First-principles data

r²SCAN+rVV10 gives the etch step (*Si)2(*SiF)SiF + ClF(g) → (*Si)(*SiF)SiF2 + *SiCl (ClF breaking the Si-Si back bond) on fluorine-passivated Si(100)-2×1 surface with one fluorine atom on each dimer atom (1.18 nm² cell) a change in the cell's outward dipole (at the transition state, from the surface before the step) of -0.05 e Å, a Hirshfeld charge of the reacting F atom (at the transition state) of -0.10 e, a Hirshfeld charge of the reacting Cl atom (at the transition state) of 0.04 e and a change in the cell's outward dipole (with the products adsorbed, from the surface before the step) of -0.04 e Å.